Computed values

With B2GP-PLYP-D3(BJ)//ωB97X-D3(BJ), we obtain for the gas-phase dissociative ionization e⁻ + SeH(iPr) → Se(iPr) + H⁺ + 2 e⁻ (remark: not checked against measurements) a thermochemical threshold at 0 K of 16.70 eV.

With r²SCAN-D4//ωB97X-D3(BJ), we obtain for the gas-phase DEA reaction CHF₂CF₂ + e⁻ → CHF₂CF⁻ + F (parent molecule: 1,1,2,2-tetrafluoroethyl radical) (remark: not checked against measurements) a thermochemical threshold at 0 K of 3.38 eV.

Calculations on the gas-phase DEA pathway of AlBr₃(CO) with AlBr₃⁻ as the ionic fragment and CO as the neutral fragment with ωB97M-V//ωB97X-D3(BJ) (remark: not checked against measurements) yield a thermochemical threshold at 0 K of -1.01 eV.

With ωB97M-V//ωB97X-D3(BJ), we obtain for the gas-phase dissociative ionization e⁻ + LaCl2(SMe) → LaCl(SMe)⁺ + Cl + 2 e⁻ (remark: not checked against measurements) a thermochemical threshold at 0 K of 10.94 eV.

With CCSD(T)//ωB97X-D3(BJ), we obtain for the electron-attachment-induced cleavage of vapor-phase AlOF into neutral AlO and the atomic fluorine anion (remark: not checked against measurements) a thermochemical threshold at 0 K of 2.65 eV.

With PBE0-D3(BJ)//ωB97X-D3(BJ), we obtain for the gas-phase dissociative ionization e⁻ + Si(OMe)2 → Si(OMe)⁺ + OCH3 + 2 e⁻ (remark: not checked against measurements) a thermochemical threshold at 0 K of 10.89 eV.

Calculations on the gas-phase electron-impact dissociative ionization Si(O)H(OH) + e⁻ → Si(O)H⁺ (rearranged) + OH + 2e⁻ with B2GP-PLYP-D3(BJ)//ωB97X-D3(BJ) (remark: not checked against measurements) yield a thermochemical threshold at 0 K of 11.68 eV.

Calculations on the electron-attachment-induced cleavage of vapor-phase GeHBr₂ into neutral GeHBr and the atomic bromine anion with PBE0-D3(BJ)//ωB97X-D3(BJ) (remark: not checked against measurements) yield a thermochemical threshold at 0 K of -1.10 eV.

With PBE0-D3(BJ)//ωB97X-D3(BJ), we obtain for the gas-phase dissociative electron attachment e⁻ + Ta(NEt)Cl3 → TaCl3⁻ + NEt (remark: not checked against measurements; a ground state's spin is unsure) a thermochemical threshold at 0 K of 4.65 eV.

Calculations on the gas-phase ion-pair formation e⁻ + Ru(CO)3(PMe3) → Ru(CO)3⁻ + PMe3⁺ + e⁻ with r²SCAN-D4//ωB97X-D3(BJ) (remark: not checked against measurements) yield a thermochemical threshold at 0 K of 7.75 eV.

Calculations on the gas-phase dissociative ionization e⁻ + Ru(CO)3(NCMe) → Ru(CO)2(NCMe)⁺ + CO + 2 e⁻ (NCMe: acetonitrile) with B2GP-PLYP-D3(BJ)//ωB97X-D3(BJ) (remark: not checked against measurements) yield a thermochemical threshold at 0 K of 8.52 eV.

With CCSD(T)//ωB97X-D3(BJ), we obtain for the gas-phase ion-pair formation e⁻ + 1,4-C6H4F2 → C6H3F2⁺ (SMILES Fc1[c]cc(F)cc1) + H⁻ + e⁻ (parent molecule: 1,4-difluorobenzene) (remark: not checked against measurements) a thermochemical threshold at 0 K of 13.48 eV.

With r²SCAN-D4//ωB97X-D3(BJ), we obtain for the gas-phase dissociative ionization e⁻ + PF5 → PF4⁺ + F + 2 e⁻ (remark: not checked against measurements) a thermochemical threshold at 0 K of 13.16 eV.

Calculations on the gas-phase dissociative ionization e⁻ + GeMeCl → GeCl + CH3⁺ + 2 e⁻ with ωB97M-V//ωB97X-D3(BJ) (remark: not checked against measurements) yield a thermochemical threshold at 0 K of 12.45 eV.

Calculations on dissociative ionization of gaseous MoOS into MoO + S⁺ + 2 e⁻ by electron impact with B2GP-PLYP-D3(BJ)//ωB97X-D3(BJ) (remark: not checked against measurements) yield a thermochemical threshold at 0 K of 15.27 eV.

Calculations on the gas-phase dissociative electron attachment e⁻ + InH2(SMe) → InH(SMe) + H⁻ with ωB97M-V//ωB97X-D3(BJ) (remark: not checked against measurements) yield a thermochemical threshold at 0 K of 2.26 eV.